Calculated properties

r²SCAN gives Sc3Pd2Zn3 (P-62m) a Bader partial charge averaged over Sc sites of 1.57 e, a Bader partial charge averaged over Pd sites of -1.57 e and a Bader partial charge averaged over Zn sites of -0.52 e.
r²SCAN gives tetragonal Ca₂ScPd₃ (P4/mmm) a Bader partial charge averaged over Ca sites of 1.32 e, a Bader partial charge averaged over Sc sites of 1.61 e and a Bader partial charge averaged over Pd sites of -1.42 e.